Relaxed structures from a DFT study of these cases:
- an O vacancy with added H near the interface of amorphous HfO2 on amorphous SiO2
- an O vacancy near the interface of amorphous HfO2 on amorphous SiO2

They can include metastable forms and reference structures, such as a clean host or a free molecule. Learned potentials proposed many of the starting structures, and made any amorphous part.

A periodic cell (HHf40O149Si35, net moment 1 μB), relaxed in r2SCAN:
225
Lattice="11 0 0 0 11 0 0 0 24.3671" pbc="T T T"
O 7.033 3.696 0.072
Si 7.988 2.376 0.184
Hf 8.048 7.357 0.16
Hf 3.325 10.775 0.214
O 1.214 3.263 0.569
O 0.807 8.745 0.59
O 7.014 1.264 0.924
Hf 4.34 7.616 0.895
O 9.306 2.803 1.076
Hf 10.604 4.613 1.156
O 6.255 8.016 1.228
O 1.656 0.276 1.267
O 9.04 8.719 1.413
Hf 10.827 10.425 1.41
O 8.729 5.83 1.497
Hf 7.263 10.089 1.482
O 3.995 0.906 1.864
O 3.456 9.291 1.873
O 8.999 0.151 1.991
Hf 2.236 2.105 2.075
O 0.665 5.867 2.288
O 4.166 3.391 2.52
O 3.458 6.716 2.468
Hf 5.659 1.965 2.694
O 0.158 1.368 2.898
O 5.844 10.805 2.93
O 7.382 3.021 2.977
O 0.207 9.143 3.017
Hf 9.243 1.885 3.115
O 9.829 4.121 3.233
Hf 7.918 4.975 3.223
Hf 1.641 7.638 3.215
O 7.546 9.142 3.312
O 1.508 3.447 3.414
Hf 9.341 8.288 3.422
Hf 3.737 10.463 3.498
O 5.999 5.513 3.638
Hf 4.031 5.101 3.67
O 2.547 1.008 3.92
Hf 0.404 4.986 4.337
O 8.363 6.67 4.341
O 8.191 0.599 4.379
O 10.935 7.104 4.412
O 2.772 8.761 4.459
O 5.37 1.702 4.63
O 2.211 5.983 4.582
Hf 6.686 10.111 4.857
Hf 1.141 1.973 5.015
O 10.023 2.322 5.173
O 4.696 10.186 5.22
O 3.906 3.895 5.313
O 9.293 9.098 5.324
O 7.669 4.426 5.454
O 6.167 8.18 5.456
O 4.499 6.3 5.576
O 0.315 0.162 5.732
Hf 6.567 6.229 5.711
O 1.305 3.881 5.823
O 10.202 5.299 6.04
Hf 9.228 0.325 6.089
Hf 4.14 8.378 6.129
Hf 9.861 7.307 6.23
Hf 4.481 2.219 6.345
O 2.459 1.65 6.62
Hf 9.114 3.613 6.586
Hf 2.784 5.168 6.58
O 7.324 10.639 6.707
O 8.075 6.803 7.071
O 0.488 8.056 7.141
O 8.402 1.827 7.154
O 2.795 9.737 7.347
Hf 0.84 10.098 7.302
O 4.927 0.566 7.519
O 3.181 7.034 7.457
O 5.952 2.897 7.598
O 9.818 10.329 7.801
O 3.462 3.709 7.928
O 5.104 8.754 7.894
O 0.03 3.052 7.987
O 1.284 5.516 8.014
O 5.859 5.774 8.065
Hf 6.801 0.979 8.225
Hf 1.869 2.268 8.508
O 8.815 4.237 8.505
O 0.904 0.494 8.771
Hf 1.691 7.412 8.798
Hf 4.054 10.348 8.929
Hf 7.814 6.047 8.959
Hf 5.143 4.024 9.235
Hf 10.863 4.626 9.225
O 9.822 6.498 9.236
Hf 4.908 7.374 9.335
O 3.388 1.302 9.476
O 8.478 1.138 9.65
O 0.445 8.944 9.597
O 6.132 10.455 9.589
O 3.198 8.497 9.658
O 6.939 7.6 9.817
Hf 10.104 10.813 9.79
O 3.816 5.781 9.92
O 6.007 2.207 10.048
O 1.449 3.549 10.236
O 6.898 4.639 10.199
O 1.092 6.263 10.492
Hf 8.048 2.94 10.551
O 9.065 9.251 10.648
O 9.926 3.671 10.872
Hf 10.418 7.664 10.887
O 4.034 3.643 11.028
Hf 7.059 9.351 11.001
O 3.94 10.602 11.212
O 10.794 0.804 11.317
Hf 4.312 1.676 11.35
O 5.111 8.332 11.296
Hf 2.603 5.056 11.443
Hf 0.324 2.553 11.912
O 8.959 6.618 11.867
Si 4.178 9.338 12.195
O 7.394 10.883 12.168
O 2.349 1.915 12.271
O 7.988 2.426 12.411
O 0.359 7.853 12.578
O 5.56 1.649 12.868
O 1.04 4.314 12.945
Si 7.105 1.208 13.033
O 3.461 5.952 13.001
O 7.259 8.198 12.97
O 2.867 8.828 12.986
Si 8.377 7.024 13.296
O 5.232 9.756 13.39
Si 2.603 1.126 13.687
H 0.138 2.162 13.721
O 1.583 10.908 13.995
O 7.661 5.846 14.134
Si 0.048 7.544 14.123
Si 6.174 8.685 14.14
O 9.607 4.174 14.236
O 9.444 7.735 14.293
Si 2.159 9.427 14.336
Si 0.221 4.504 14.38
Si 4.296 6.08 14.373
O 5.339 7.345 14.425
O 7.512 0.932 14.574
O 5.031 4.642 14.602
O 0.435 6.084 14.642
O 2.761 2.144 14.918
O 0.936 8.594 14.955
Si 8.38 4.773 15.127
O 7.067 9.399 15.285
O 3.285 9.501 15.491
O 7.2 3.822 15.739
Si 7.708 10.856 15.742
O 0.644 3.816 15.775
O 3.453 6.337 15.755
Si 5.586 3.934 15.958
O 4.94 2.473 16.269
O 9.255 10.873 16.252
Si 3.387 2.045 16.417
O 9.104 5.479 16.388
O 0.333 1.41 16.883
O 3.106 0.592 17.036
Si 3.352 10.009 17.02
O 6.899 0.298 17.063
Si 0.875 2.944 17.103
O 5.044 4.834 17.213
Si 4.184 6.222 17.207
O 2.482 3.01 17.347
Si 10.027 0.635 17.468
O 5.313 7.351 17.466
O 4.825 9.84 17.561
Si 8.934 5.723 17.969
O 2.402 9.114 17.965
O 9.149 1.791 18.227
O 7.631 6.572 18.238
Si 6.178 10.384 18.161
O 3.076 6.505 18.355
O 0.141 3.478 18.454
O 10.209 6.534 18.521
Si 6.441 7.532 18.609
O 7.006 9.049 18.561
O 10.383 10.565 18.634
O 8.694 4.329 18.742
Si 9.672 3.096 19.048
Si 2.598 7.913 19.044
O 5.931 0.263 19.477
O 1.202 7.663 19.752
Si 10.671 7.234 19.895
O 5.903 7.124 20.085
Si 9.864 10.192 20.128
O 3.654 8.4 20.191
O 9.834 8.581 20.248
O 8.382 10.764 20.413
Si 6.977 0.508 20.67
O 9.648 2.86 20.665
O 7.172 2.094 20.8
O 10.503 6.164 21.109
Si 4.714 7.56 21.095
O 10.856 10.882 21.213
Si 8.335 2.851 21.625
O 3.913 6.285 21.688
O 7.797 4.326 21.998
O 6.3 10.956 22.02
O 5.396 8.482 22.264
O 0.972 1.876 22.599
O 1.032 7.516 22.646
Si 0.403 0.339 22.656
O 5.194 4.24 22.665
Si 10.67 6.577 22.671
O 2.583 4.121 22.773
Si 3.864 5.153 22.866
O 8.53 2.047 23.039
Si 6.137 9.719 23.014
O 1.712 10.295 22.961
Si 6.683 4.638 23.147
O 9.422 7.441 23.152
Si 1.969 2.804 23.504
O 6.776 6.168 23.569
Si 1.584 8.696 23.567
O 10.782 5.328 23.707
O 3.185 8.637 23.849
O 7.514 9.339 23.779
O 10.437 0.052 23.889
O 3.111 1.796 24.067
O 3.92 5.939 24.269
O 5.28 10.253 24.304

A periodic cell (HHf40O149Si35, charge -1), relaxed in r2SCAN:
225
Lattice="11 0 0 0 11 0 0 0 24.3671" pbc="T T T"
O 6.967 3.67 0.025
Si 7.937 2.361 0.146
Hf 8.027 7.323 0.175
Hf 3.292 10.796 0.16
O 1.209 3.21 0.547
O 0.736 8.754 0.56
O 6.97 1.253 0.9
Hf 4.317 7.652 0.862
O 9.263 2.789 1.023
O 1.628 0.28 1.18
Hf 10.585 4.586 1.151
O 6.242 7.994 1.235
O 9.006 8.698 1.423
Hf 10.791 10.446 1.395
O 8.725 5.789 1.47
Hf 7.234 10.072 1.49
O 3.95 0.92 1.827
O 3.391 9.28 1.868
O 8.954 0.146 1.983
Hf 2.17 2.07 2.083
O 0.674 5.841 2.26
O 3.475 6.731 2.436
O 4.168 3.408 2.501
Hf 5.638 1.976 2.658
O 0.125 1.321 2.794
O 5.81 10.803 2.906
O 7.372 3.018 2.954
O 0.215 9.165 2.992
Hf 9.229 1.881 3.105
O 9.836 4.098 3.209
Hf 7.931 4.974 3.24
Hf 1.661 7.655 3.183
O 7.548 9.182 3.341
O 1.465 3.396 3.41
Hf 9.348 8.326 3.437
Hf 3.727 10.458 3.479
Hf 4.076 5.128 3.641
O 6.03 5.539 3.613
O 2.499 0.971 3.901
Hf 0.436 4.983 4.308
O 8.403 6.694 4.308
O 8.205 0.62 4.392
O 10.976 7.12 4.378
O 2.787 8.755 4.445
O 2.242 5.98 4.535
O 5.377 1.69 4.598
Hf 6.67 10.167 4.871
Hf 1.171 1.971 5.069
O 10.062 2.315 5.14
O 4.674 10.216 5.217
O 3.959 3.906 5.272
O 9.354 9.122 5.341
O 7.711 4.456 5.426
O 6.182 8.211 5.447
O 4.53 6.322 5.536
Hf 6.61 6.258 5.743
O 0.346 0.176 5.81
O 1.367 3.898 5.793
O 10.242 5.303 5.993
Hf 9.254 0.309 6.114
Hf 4.165 8.395 6.11
Hf 9.946 7.319 6.211
Hf 4.526 2.242 6.333
Hf 2.846 5.186 6.545
O 2.512 1.664 6.609
Hf 9.164 3.614 6.563
O 7.345 10.659 6.706
O 8.16 6.872 7.032
O 0.533 8.108 7.127
O 8.444 1.844 7.151
O 3.258 7.051 7.433
O 2.796 9.751 7.415
Hf 0.832 10.133 7.423
O 4.978 0.606 7.526
O 6.014 2.928 7.545
O 0.061 3.075 7.887
O 3.526 3.726 7.885
O 1.322 5.576 7.917
O 6.006 5.826 7.935
O 5.149 8.812 7.85
O 9.827 10.428 7.896
Hf 6.851 1.043 8.25
O 8.887 4.302 8.444
Hf 1.91 2.313 8.514
Hf 1.771 7.462 8.754
O 0.933 0.571 8.862
Hf 7.907 6.096 8.918
Hf 4.122 10.374 8.931
Hf 10.931 4.665 9.137
Hf 5.226 4.038 9.207
O 9.914 6.571 9.169
Hf 5.027 7.423 9.292
O 3.43 1.318 9.466
O 0.542 8.999 9.578
O 6.223 10.481 9.566
O 8.538 1.238 9.684
O 3.3 8.479 9.671
O 4.061 5.769 9.794
O 7.052 7.677 9.752
Hf 10.172 10.997 9.914
O 6.093 2.251 10.014
O 1.455 3.583 10.093
O 6.968 4.7 10.154
O 1.201 6.303 10.389
Hf 8.088 3.008 10.618
O 9.191 9.355 10.726
Hf 10.487 7.699 10.829
O 9.953 3.852 10.868
O 4.085 3.656 10.971
Hf 7.159 9.399 10.979
O 4.034 10.595 11.184
O 5.225 8.351 11.273
O 10.776 1.088 11.398
Hf 4.213 1.702 11.383
Hf 2.779 5.21 11.427
O 8.961 6.663 11.757
Hf 0.418 2.906 11.986
Si 4.248 9.324 12.16
O 7.379 10.927 12.187
O 2.398 1.541 12.315
O 7.866 2.496 12.459
O 0.467 7.614 12.512
O 1.814 4.128 12.67
O 5.454 1.596 12.892
O 3.606 6.223 12.939
O 7.302 8.218 12.927
O 2.928 8.824 12.941
Si 7.019 1.238 13.055
Si 8.405 7.016 13.215
O 5.237 9.739 13.411
Si 1.781 1.091 13.739
H 0.512 1.879 13.829
O 1.313 10.565 13.905
O 7.689 5.82 14.029
Si 0.056 7.227 14.019
Si 6.23 8.683 14.108
O 9.508 7.725 14.172
Si 2.113 9.213 14.299
Si 10.684 4.049 14.391
O 0.052 5.675 14.386
Si 4.293 6.206 14.385
O 5.469 7.338 14.491
O 7.418 0.962 14.607
O 4.813 4.683 14.627
O 2.763 1.534 14.914
O 9.134 3.86 14.932
O 1.099 8.109 14.892
O 7.111 9.38 15.253
Si 8.072 4.955 15.361
O 3.137 9.55 15.504
Si 7.628 10.853 15.74
O 0.465 3.589 15.786
O 3.486 6.573 15.776
Si 5.268 3.978 16.019
O 4.855 2.429 16.127
O 6.855 4.165 16.061
O 9.167 10.832 16.249
Si 3.378 1.841 16.369
O 8.674 5.98 16.474
O 0.334 1.179 16.91
O 6.739 0.18 17.049
Si 0.825 2.747 17.087
Si 3.339 9.928 17.051
O 2.429 2.83 17.208
Si 4.138 6.264 17.242
O 3.386 0.508 17.251
O 4.506 4.691 17.265
Si 9.976 0.497 17.484
O 5.587 6.958 17.483
O 4.791 9.448 17.534
O 2.285 9.223 18.045
Si 8.9 5.777 18.053
Si 6.1 10.169 18.119
O 9.119 1.667 18.229
O 8.803 4.224 18.443
O 3.13 6.731 18.405
O 0.198 3.235 18.512
O 10.273 6.486 18.518
O 7.043 8.906 18.497
O 10.268 10.4 18.636
Si 6.491 7.396 18.746
O 7.752 6.455 18.925
Si 9.664 2.997 18.989
Si 2.529 8.05 19.138
O 5.82 0.026 19.456
O 1.147 7.692 19.812
Si 10.639 7.19 19.924
O 5.712 7.217 20.14
Si 9.761 10.102 20.15
O 3.514 8.546 20.344
O 9.755 8.497 20.312
O 8.271 10.652 20.423
Si 6.855 0.387 20.636
O 9.503 2.856 20.603
O 7.054 1.98 20.725
O 10.488 6.102 21.12
Si 4.562 7.62 21.177
O 10.741 10.869 21.194
Si 8.189 2.788 21.555
O 3.76 6.314 21.693
O 7.638 4.261 21.91
O 6.183 10.893 22.014
O 5.316 8.427 22.385
Si 0.32 0.33 22.629
O 0.89 1.868 22.565
O 0.998 7.489 22.649
O 5.095 4.274 22.653
Si 10.647 6.539 22.679
O 2.499 4.125 22.759
Si 3.761 5.175 22.865
O 1.625 10.284 22.906
O 8.425 2.016 22.981
Si 6.602 4.625 23.116
Si 6.094 9.686 23.056
O 9.395 7.398 23.16
Si 1.926 2.77 23.458
Si 1.52 8.705 23.546
O 6.761 6.145 23.552
O 10.77 5.287 23.699
O 3.122 8.674 23.829
O 7.493 9.324 23.776
O 10.365 0.06 23.874
O 3.107 1.747 23.9
O 3.847 5.97 24.259
O 5.256 10.21 24.361

A periodic cell (HHf40O149Si35, net moment 1 μB), relaxed in r2SCAN:
225
Lattice="11 0 0 0 11 0 0 0 24.3671" pbc="T T T"
O 7.036 3.7 0.054
Si 7.978 2.372 0.176
Hf 8.035 7.355 0.153
Hf 3.32 10.771 0.216
O 1.215 3.256 0.566
O 0.809 8.734 0.6
O 7 1.262 0.908
Hf 4.326 7.602 0.902
O 9.292 2.799 1.073
Hf 10.59 4.603 1.152
O 6.242 8.003 1.219
O 1.644 0.266 1.258
O 9.024 8.717 1.405
Hf 10.81 10.425 1.407
O 8.714 5.822 1.481
Hf 7.242 10.091 1.474
O 3.967 0.906 1.875
O 3.454 9.287 1.872
O 8.977 0.145 1.982
Hf 2.198 2.091 2.091
O 0.647 5.857 2.284
O 4.134 3.384 2.531
O 3.429 6.707 2.466
Hf 5.627 1.963 2.718
O 0.133 1.357 2.858
O 5.819 10.807 2.93
O 7.356 3.015 2.966
O 0.182 9.144 3.015
Hf 9.224 1.881 3.106
O 9.801 4.121 3.226
Hf 7.891 4.97 3.2
Hf 1.611 7.633 3.207
O 7.518 9.141 3.299
O 1.474 3.434 3.427
Hf 9.314 8.289 3.41
Hf 3.706 10.459 3.501
O 5.967 5.505 3.623
Hf 3.996 5.094 3.674
O 2.51 1 3.936
Hf 0.38 4.982 4.338
O 8.328 6.667 4.318
O 8.157 0.601 4.368
O 10.901 7.102 4.398
O 2.741 8.755 4.455
O 5.318 1.698 4.646
O 2.181 5.985 4.583
Hf 6.655 10.106 4.846
Hf 1.126 1.974 5.053
O 10.003 2.318 5.158
O 4.664 10.177 5.22
O 3.869 3.883 5.32
O 9.253 9.098 5.313
O 7.634 4.421 5.429
O 6.131 8.173 5.432
O 4.469 6.29 5.566
O 0.27 0.16 5.71
Hf 6.539 6.224 5.683
O 1.277 3.892 5.831
O 10.167 5.301 6.028
Hf 9.191 0.324 6.081
Hf 4.11 8.365 6.119
Hf 9.828 7.31 6.214
Hf 4.412 2.203 6.373
Hf 9.076 3.609 6.553
Hf 2.763 5.156 6.593
O 2.401 1.626 6.661
O 7.287 10.636 6.698
O 8.04 6.807 7.044
O 8.363 1.829 7.141
O 0.449 8.065 7.124
Hf 0.797 10.104 7.282
O 2.746 9.68 7.37
O 4.889 0.544 7.517
O 3.203 7.012 7.49
O 5.906 2.875 7.614
O 9.778 10.339 7.795
O 3.426 3.707 7.947
O 5.089 8.76 7.872
O 0.012 3.067 7.972
O 1.24 5.573 7.991
O 5.834 5.758 8.052
Hf 6.769 0.967 8.215
O 8.799 4.265 8.447
Hf 1.793 2.261 8.617
O 0.872 0.436 8.783
Hf 1.677 7.463 8.776
Hf 7.784 6.032 8.923
Hf 4.021 10.334 8.931
Hf 5.116 4.002 9.245
Hf 10.822 4.678 9.161
O 9.777 6.518 9.238
Hf 4.909 7.369 9.297
O 3.372 1.27 9.488
O 8.427 1.133 9.641
O 0.423 8.967 9.583
O 6.096 10.443 9.587
O 3.203 8.486 9.679
O 6.933 7.593 9.791
Hf 10.09 10.837 9.798
O 3.855 5.768 9.942
O 5.97 2.192 10.074
O 1.471 3.742 10.182
O 6.893 4.613 10.18
O 1.093 6.353 10.495
Hf 8 2.904 10.59
O 9.04 9.254 10.62
O 9.908 3.624 10.795
Hf 10.409 7.695 10.88
O 3.98 3.612 11.039
Hf 7.046 9.344 10.982
O 5.133 8.297 11.285
O 3.915 10.565 11.255
Hf 4.277 1.643 11.352
Hf 2.613 5.101 11.405
O 10.557 0.764 11.468
Hf 0.407 2.497 11.592
O 9.014 6.61 11.917
Si 4.187 9.276 12.186
O 7.328 10.878 12.162
O 2.372 1.744 12.28
O 7.807 2.447 12.449
O 0.313 8.018 12.577
O 5.419 1.528 12.944
O 1.001 4.111 12.93
O 3.441 5.897 13.028
O 7.271 8.174 12.986
O 2.922 8.68 12.996
Si 6.993 1.172 13.056
Si 8.404 7.022 13.332
O 5.214 9.705 13.404
Si 1.894 1.339 13.781
H 0.471 1.788 13.793
O 1.825 10.778 14.024
Si 0.048 7.584 14.096
Si 6.164 8.636 14.145
O 9.609 4.052 14.25
O 7.717 5.816 14.157
Si 0.202 4.484 14.321
O 9.452 7.755 14.344
Si 4.302 6.023 14.379
O 5.356 7.277 14.42
Si 2.289 9.285 14.371
O 0.414 6.065 14.461
O 7.462 0.891 14.581
O 5.047 4.591 14.603
O 2.817 2.091 14.841
O 1.017 8.513 14.984
Si 8.398 4.709 15.134
O 7.035 9.355 15.307
O 3.404 9.318 15.537
O 0.688 3.799 15.705
O 7.206 3.781 15.755
O 3.453 6.276 15.756
Si 7.66 10.819 15.751
Si 5.589 3.889 15.966
O 4.93 2.429 16.265
O 9.211 10.855 16.258
Si 3.383 1.974 16.358
O 9.157 5.402 16.386
O 0.28 1.414 16.803
O 3.064 0.503 16.912
Si 3.356 9.931 17.03
O 6.843 0.267 17.064
Si 0.865 2.932 17.055
O 5.058 4.801 17.218
Si 4.187 6.184 17.206
O 2.469 2.926 17.301
Si 9.999 0.633 17.452
O 5.292 7.341 17.453
O 4.77 9.837 17.715
Si 8.935 5.708 17.953
O 2.364 9.056 17.953
O 9.137 1.795 18.216
O 7.617 6.556 18.15
Si 6.169 10.369 18.204
O 0.13 3.475 18.399
O 3.076 6.456 18.353
O 10.193 6.536 18.517
Si 6.439 7.512 18.584
O 7.009 9.029 18.558
O 10.396 10.584 18.622
O 8.69 4.332 18.758
Si 9.672 3.096 19.038
Si 2.594 7.865 19.04
O 5.96 0.265 19.509
O 1.209 7.604 19.763
Si 10.668 7.221 19.896
O 5.913 7.094 20.062
Si 9.887 10.197 20.121
O 3.659 8.369 20.168
O 9.857 8.587 20.23
O 8.407 10.764 20.415
Si 7.01 0.518 20.691
O 9.677 2.862 20.654
O 7.207 2.105 20.792
O 10.479 6.159 21.111
Si 4.728 7.548 21.077
O 10.884 10.882 21.201
Si 8.365 2.862 21.623
O 3.928 6.282 21.689
O 7.82 4.335 21.988
O 6.335 10.981 22.044
O 5.407 8.503 22.219
O 0.972 1.871 22.601
O 5.205 4.232 22.641
O 1.024 7.508 22.648
Si 0.411 0.331 22.656
Si 10.66 6.573 22.673
O 2.592 4.112 22.771
Si 3.876 5.143 22.861
O 8.546 2.055 23.035
Si 6.137 9.723 23.006
O 1.714 10.283 22.967
Si 6.692 4.639 23.127
O 9.418 7.445 23.153
Si 1.976 2.796 23.504
O 6.774 6.172 23.539
Si 1.582 8.683 23.574
O 10.77 5.32 23.702
O 3.185 8.619 23.847
O 7.506 9.332 23.777
O 10.431 0.037 23.876
O 3.116 1.779 24.049
O 3.933 5.922 24.269
O 5.273 10.247 24.296

A periodic cell (HHf40O149Si35, charge +1), relaxed in r2SCAN:
225
Lattice="11 0 0 0 11 0 0 0 24.3671" pbc="T T T"
O 6.965 3.693 0.052
Si 7.929 2.381 0.17
Hf 8.019 7.351 0.157
Hf 3.268 10.805 0.181
O 0.708 8.76 0.507
O 1.17 3.251 0.556
O 6.967 1.272 0.929
Hf 4.307 7.667 0.869
O 9.269 2.813 1.02
Hf 10.586 4.642 1.148
O 1.595 0.303 1.212
O 6.233 8.024 1.233
Hf 10.781 10.42 1.346
O 9.007 8.722 1.417
O 8.718 5.82 1.454
Hf 7.245 10.097 1.494
O 3.949 0.933 1.826
O 3.367 9.301 1.868
O 8.987 0.178 1.973
Hf 2.185 2.116 2.067
O 0.661 5.901 2.273
O 4.181 3.429 2.491
O 3.469 6.756 2.454
Hf 5.649 1.997 2.636
O 0.167 1.433 2.892
O 7.377 3.052 2.946
O 5.807 10.822 2.902
O 0.221 9.177 2.97
Hf 9.248 1.922 3.093
O 9.836 4.148 3.207
Hf 7.918 5.004 3.205
Hf 1.666 7.685 3.198
O 7.564 9.226 3.345
O 1.526 3.489 3.403
Hf 9.353 8.349 3.437
Hf 3.723 10.492 3.477
Hf 4.06 5.14 3.635
O 6.015 5.573 3.609
O 2.544 1.039 3.906
Hf 0.429 5.03 4.317
O 8.38 6.723 4.298
O 8.222 0.66 4.385
O 10.972 7.159 4.409
O 2.784 8.799 4.462
O 5.433 1.717 4.591
O 2.239 6.022 4.564
Hf 6.672 10.222 4.86
Hf 1.157 2.033 5.008
O 10.049 2.385 5.162
O 4.674 10.271 5.22
O 3.951 3.94 5.285
O 9.362 9.149 5.342
O 7.682 4.49 5.414
O 6.178 8.268 5.436
O 4.535 6.36 5.556
Hf 6.61 6.32 5.69
O 0.345 0.234 5.76
O 1.355 3.929 5.815
O 10.236 5.346 6.014
Hf 9.255 0.371 6.106
Hf 4.162 8.449 6.107
Hf 9.941 7.373 6.233
Hf 4.551 2.262 6.286
Hf 9.115 3.683 6.537
Hf 2.845 5.236 6.548
O 2.516 1.688 6.599
O 7.362 10.704 6.7
O 8.142 6.891 7.041
O 8.48 1.887 7.191
O 0.54 8.17 7.157
Hf 0.879 10.214 7.349
O 2.825 9.806 7.386
O 4.985 0.663 7.537
O 6.035 2.974 7.489
O 3.266 7.101 7.461
O 3.54 3.785 7.908
O 5.158 8.874 7.851
O 9.869 10.424 7.862
O 0.127 3.11 8.004
O 1.34 5.614 7.97
O 5.965 5.859 8.017
Hf 6.871 1.07 8.253
Hf 1.967 2.357 8.44
O 8.912 4.364 8.432
O 0.972 0.596 8.848
Hf 1.754 7.518 8.764
Hf 7.897 6.135 8.94
Hf 4.106 10.46 8.94
Hf 5.309 4.046 9.152
Hf 10.915 4.71 9.178
O 9.905 6.609 9.22
Hf 5.006 7.503 9.262
O 3.449 1.412 9.49
O 6.183 10.518 9.586
O 8.566 1.175 9.706
O 3.271 8.569 9.653
O 0.513 9.023 9.659
O 3.959 5.877 9.838
O 7.001 7.699 9.79
O 6.195 2.301 9.93
Hf 10.184 10.891 9.862
O 1.554 3.682 10.235
O 7.019 4.714 10.169
O 1.193 6.332 10.439
Hf 8.115 2.976 10.62
O 9.146 9.319 10.734
O 10.024 3.718 10.818
O 4.201 3.731 10.939
Hf 10.488 7.705 10.894
Hf 7.115 9.427 10.986
Hf 2.821 5.179 11.234
O 3.956 10.686 11.211
O 5.135 8.414 11.297
O 10.766 0.896 11.463
Hf 4.117 1.764 11.465
Hf 0.566 2.614 11.784
O 8.975 6.638 11.803
Si 4.166 9.414 12.174
O 7.338 10.922 12.223
O 2.396 2.04 12.274
O 7.891 2.481 12.476
O 0.433 7.612 12.618
O 5.444 1.65 12.926
O 7.259 8.191 12.923
O 3.315 6.005 12.999
O 2.783 9.024 12.951
Si 6.996 1.251 13.064
Si 8.376 7.01 13.233
O 0.549 3.718 13.42
O 5.178 9.765 13.426
O 7.658 5.792 14.024
Si 0.044 7.343 14.143
Si 6.149 8.658 14.066
O 9.456 7.701 14.242
H 10.803 1.682 14.339
O 5.313 7.316 14.334
O 1.076 10.603 14.338
Si 4.196 6.125 14.351
Si 2.078 9.312 14.384
O 7.415 0.94 14.619
O 4.848 4.647 14.551
Si 10.897 4.313 14.745
O 9.326 3.941 14.809
O 0.207 5.87 14.754
Si 0.912 1.028 15.002
O 1.1 8.2 15.003
O 2.354 1.717 15.167
O 7.057 9.331 15.226
Si 8.104 4.877 15.288
O 3.223 9.588 15.479
Si 7.648 10.783 15.69
O 3.473 6.458 15.791
Si 5.327 3.887 15.898
O 6.934 3.93 15.869
O 4.788 2.361 15.991
O 9.248 10.785 16.13
O 0.483 3.732 16.156
Si 3.354 1.841 16.456
O 8.632 5.867 16.46
O 0.387 1.169 16.73
Si 3.432 9.88 17.043
O 6.922 0.098 17.096
O 4.65 4.606 17.189
Si 4.181 6.161 17.236
O 3.364 0.466 17.264
Si 0.953 2.793 17.34
Si 9.948 0.439 17.424
O 2.537 2.813 17.476
O 5.584 6.928 17.495
O 4.905 9.447 17.452
Si 8.918 5.728 18.038
O 2.39 9.102 17.982
O 9.165 1.663 18.111
Si 6.203 10.094 18.127
O 8.995 4.172 18.407
O 3.157 6.581 18.408
O 10.248 6.526 18.468
O 7.093 8.803 18.532
O 10.352 10.429 18.591
O 0.281 2.949 18.77
Si 6.502 7.304 18.775
O 7.72 6.296 18.914
Si 9.672 2.898 19.055
Si 2.582 7.94 19.104
O 5.849 10.968 19.428
O 1.172 7.644 19.748
Si 10.651 7.196 19.889
Si 9.808 10.129 20.124
O 5.746 7.136 20.175
O 3.562 8.478 20.288
O 9.796 8.529 20.257
O 8.319 10.711 20.326
Si 6.868 0.369 20.61
O 9.433 2.758 20.633
O 6.995 1.968 20.714
O 10.469 6.12 21.087
Si 4.583 7.583 21.188
O 10.785 10.899 21.153
Si 8.111 2.758 21.586
O 3.751 6.306 21.712
O 7.607 4.247 21.918
O 6.228 10.853 21.982
O 5.314 8.421 22.382
Si 0.337 0.354 22.61
O 0.888 1.896 22.557
Si 10.632 6.574 22.649
O 0.978 7.534 22.584
O 5.08 4.27 22.687
O 2.481 4.143 22.771
Si 3.75 5.176 22.892
O 1.643 10.313 22.896
O 8.361 1.99 23
Si 6.586 4.635 23.136
O 9.372 7.428 23.12
Si 6.085 9.684 23.055
Si 1.897 2.802 23.476
O 6.755 6.16 23.548
Si 1.519 8.72 23.509
O 10.771 5.34 23.691
O 10.36 0.064 23.83
O 3.112 8.678 23.828
O 7.484 9.343 23.786
O 3.062 1.788 23.978
O 3.84 5.977 24.283
O 5.232 10.244 24.33
